Q: What does rev-vdW-DF2//r2SCAN+rVV10 give for the reaction WF6 → WF5* + F* at a full inhibitor layer of acetylacetone (enol) (bound by Hacac → C5H7O2* + ½ H2; 2.7 per nm²), less one molecule per cell, on bare W(110) (1.48 nm² cell) (remark: not checked against measurements; an unconfirmed saddle)?
A: The ΔE‡ relative to the separated reactants is -2.00 eV, the activation energy Ea referenced to the adsorbed state is 0.02 eV and the inhibitor-induced shift in transition-state energy (inhibited minus uninhibited surface, each at its best site) is -0.43 eV.

Q: What does rev-vdW-DF2//r2SCAN+rVV10 give for the reaction AlEt3 → C6H14Al* + H* (by C-H scission; AlEt3 = triethylaluminium) at a full inhibitor layer of butanethiol (bound by BuSH → C4H9S* + ½ H2; 6.1 per nm²) on bare Cu(111) (1.48 nm² cell) (remark: not checked against measurements; a surface atom is drawn up, over an unknown barrier; from a constrained structure, not a true saddle)?
A: The ΔE‡ relative to the separated reactants is 2.61 eV, the activation energy Ea referenced to the adsorbed state is 3.07 eV and the inhibitor-induced shift in transition-state energy (inhibited minus uninhibited surface, each at its best site) is 2.69 eV.

Task: estimate the ωB97M-V//r2SCAN+rVV10 result for the reaction O-H* + Ru(tmm)(CO)3 → O-Ru(CO)3(tmm·H)* (Ru(tmm)(CO)3 = tricarbonyl(trimethylenemethane)ruthenium) at a full inhibitor layer of (tert-butyl)(dimethylamino)dimethylsilane (bound by SiMe2(tBu)(NMe2) + H* → SiC6H15* + C2H7N; 0.7 per nm²) on methylated amorphous SiO2 with 2.8 × 10¹⁴ Si-CH3/cm² and 1.4 × 10¹⁴ OH/cm² (SiOCH model) (1.45 nm² cell) (remark: not checked against measurements; one patch of a glass that a learned potential made; the slab may have a lower form).
Answer: ΔE‡ relative to the separated reactants 1.33 eV, activation energy Ea referenced to the adsorbed state 1.95 eV, inhibitor-induced shift in transition-state energy (inhibited minus uninhibited surface, each at its best site) 0.70 eV and E(adsorbed products) − E(separated reactants) 0.13 eV

Task: estimate the rev-vdW-DF2//r2SCAN+rVV10 result for the reaction Hf(NMe2)4 → C8H23HfN4* + H* (by C-H scission; Hf(NMe2)4 = tetrakis(dimethylamido)hafnium) at a full inhibitor layer of phenol (bound by phenol → C6H5O* + ½ H2; 2.5 per nm²), less one molecule per cell, on bare Ru(0001) (1.57 nm² cell) (remark: not checked against measurements; an unconfirmed saddle).
Answer: ΔE‡ relative to the separated reactants -0.31 eV, activation energy Ea referenced to the adsorbed state 0.60 eV and inhibitor-induced shift in transition-state energy (inhibited minus uninhibited surface, each at its best site) 2.52 eV

Q: What does optB88-vdW//r2SCAN+rVV10 give for the reaction O-H* + Ru(PhEt)(Et-chd) → O-Ru(PhEt)(Et-chd·H)* (Ru(PhEt)(Et-chd) = (1-ethyl-1,4-cyclohexadiene)(ethylbenzene)ruthenium) on TiN(111) with a full monolayer of O at the next-layer N lattice sites and 1/3 ML H bonded to O (0.93 nm² cell) (remark: r2SCAN+rVV10 missed its lab check on barriers; a higher saddle may lie on the way)?
A: The ΔE‡ relative to the separated reactants is 0.00 eV.

Task: estimate the rev-vdW-DF2//r2SCAN+rVV10 result for the reaction O-H* + HfCl4 → O-HfCl3* + HCl at a full inhibitor layer of (dimethylamino)trimethylsilane (bound by SiMe3(NMe2) + H* → SiC3H9* + C2H7N; 3.1 per nm²) on OH-covered m-HfO2(-111) (terminal hydroxyls: 2.3 nm⁻², bridging hydroxyls: 2.3 nm⁻²) (1.31 nm² cell) (remark: not checked against measurements; a higher saddle may lie on the way; an unconfirmed saddle).
Answer: ΔE‡ relative to the separated reactants 2.79 eV, activation energy Ea referenced to the adsorbed state 3.08 eV and inhibitor-induced shift in transition-state energy (inhibited minus uninhibited surface, each at its best site) 4.76 eV

Task: estimate the optB88-vdW//r2SCAN+rVV10 result for the reaction N-H* + Ru(tmm)(CO)3 → N-Ru(CO)3(tmm·H)* (Ru(tmm)(CO)3 = tricarbonyl(trimethylenemethane)ruthenium) at a full inhibitor layer of 1,2-ethanedithiol (bound by ethanedithiol + NH2* → C2H5S2* + NH3; 3.4 per nm²) on amorphous Si3N4 with 4.3 NH2 and 4.3 NH per nm² (1.16 nm² cell) (remark: not checked against measurements; from a constrained structure, not a true saddle; its edge-sharing tetrahedra may be unusually reactive; one patch of a glass that a learned potential made; the reference layer relaxed to a lower form; the slab has a lower form; the true top may be higher).
Answer: ΔE‡ relative to the separated reactants 1.56 eV and inhibitor-induced shift in transition-state energy (inhibited minus uninhibited surface, each at its best site) 1.43 eV